Simulation summary

* clean (-111) face of HfO2 in the monoclinic phase, Cl atom (in Cl2Si; bonded to Si) of the adsorbed product of the step SiCl3* → SiCl2* + Cl* (earlier: Si2Cl6 dissociates at its bond to SiCl3; SiCl3 = trichlorosilyl), adsorption density 0.76 nm⁻²: PBEsol ΔSCF on r²SCAN+rVV10 geometries (remark: its lab check passed, but had no case like this; the product may have lower forms) Cl 2p3/2 binding energy (referenced to the vacuum level of the adsorbate-free surface, calibrated to one measured line) 205.29 eV
* (101) surface of α-cristobalite SiO2 with a single-silanol density of 4.9 nm⁻², Cl atom (in C6H18BiClSbSi2; bonded to Bi; accepting an H bond from O) of the adsorbed product of the step O-BiCl2* + Sb(SiMe3)3 → O-BiCl(Sb(SiMe3)2)* + SiMe3Cl (earlier: BiCl3 binds at O-H and loses Cl as HCl), adsorption density 0.61 nm⁻²: PBEsol ΔSCF on r²SCAN+rVV10 geometries (remark: its lab check passed, but had no case like this; the product may have lower forms; less sure, as electrons probably drifted into a level that the hole pulls down) Cl 2p3/2 binding energy (referenced to the vacuum level of the adsorbate-free surface, calibrated to one measured line) 204.05 eV
* hydroxylated (001) surface of anatase TiO2 with 4.7 terminal OH groups per nm², Cl atom (bonded to Si) of intact adsorbed Si(nPr)Cl3, adsorption density 0.78 nm⁻²: HSE06 ΔSCF on r²SCAN+rVV10 geometries (remark: its lab check passed, but had no case like this; the real surface's full reconstruction is left out) Cl 2p3/2 binding energy (referenced to the vacuum level of the adsorbate-free surface, calibrated to one measured line) 204.88 eV